Crystal  Symmetry  Functional  Result
MgPd₈P₂  C2/m  r2SCAN  worst-axis ρ_0λ 20.6 ×10⁻¹⁶ Ω m²
Y₆Ga₂S  P2₁/c  r2SCAN  worst-axis ρ_0λ 101 ×10⁻¹⁶ Ω m²; transport spin polarisation 75 %
La5Ni  Cmcm  r2SCAN  worst-axis ρ_0λ 59.5 ×10⁻¹⁶ Ω m²
La₄NiGa  C2/c  r2SCAN  worst-axis ρ_0λ 30.8 ×10⁻¹⁶ Ω m²
Pd₈Sn₂B  Immm  r2SCAN  worst-axis ρ_0λ 18.7 ×10⁻¹⁶ Ω m²
La6Au2C  P21/c  r2SCAN  worst-axis ρ_0λ 38.7 ×10⁻¹⁶ Ω m²
Hf₂TiPt₉  P4/mmm  r2SCAN  worst-axis ρ_0λ 74.3 ×10⁻¹⁶ Ω m²
MnCu₇Zn₄  P1̄  r2SCAN  worst-axis ρ_0λ 18.3 ×10⁻¹⁶ Ω m²
Sc₂Ni₃In₅  Cmc2₁  r2SCAN  worst-axis ρ_0λ 49.3 ×10⁻¹⁶ Ω m²
Y₄IrSe₃  Cmmm  r2SCAN  worst-axis ρ_0λ 143 ×10⁻¹⁶ Ω m²
BaNi  P6₃/mmc  r²SCAN+rVV10  worst-axis ρ_0λ 63.7 ×10⁻¹⁶ Ω m²
Ca2HfZrP4  P2/m  r2SCAN  worst-axis ρ_0λ 96.4 ×10⁻¹⁶ Ω m²